TASK predicts that CrCoTe2Br2 in P-1 has a largest spin moment on one atom of 3.641 μB. LDA+U gives CsRbCdNiF6 in F-43m (remark: not the ground state) a largest spin moment on one atom of 1.773 μB and an energy of mixing from Rb2CdNiF6 and Cs2CdNiF6 in the Fm-3m structure of 2.225 meV/atom. GGA-PBEsol predicts that Zn14FeS6Se9 in P1 has a largest spin moment on one atom of 3.138 μB. HSE predicts that Zr4V2C3N3 in P3m1 has a largest spin moment on one atom of 1.646 μB. HSE gives the (001) surface of AmI2 in P21/c (11.4 Å film) a largest spin moment on one atom of 6.727 μB. LDA predicts that Mn2SCl2 in C2/m has a largest spin moment on one atom of 4.608 μB. GGA-PBEsol gives a molybdenum substitutional on vanadium (Mo(V)) in Bi4V2O11 in P-1 (1 out of 4) (remark: doubtful: differences from other cells or methods may come from unequal k-meshes, smearings or other settings) a largest spin moment on one atom of 0.286 μB. HSE12s predicts that CaV4O10 in Pm has a largest spin moment on one atom of 0.792 μB.